Calculated properties

Formula; Symmetry; System; Functional; Enthalpy of formation [eV/atom]
ordered MnCo2Si0.5Ge0.5; P4/nmm; periodic 2/2 multilayer; r2SCAN; -0.40